Calculated properties

* K2Y2S3O in Pm: r²SCAN formation energy -2.35 eV/atom
* Re2Se4Cl5 in P1: rev-vdW-DF2 formation energy -0.37 eV/atom
* Cu2NiSnS4 in Fmm2: PET-OMat-S (machine-learned potential) formation energy -0.32 eV/atom
* HfPt3SSe7 in Pm: GGA-PBE (remark: doubtful: it includes the strain energy of another functional's geometry) formation energy -0.57 eV/atom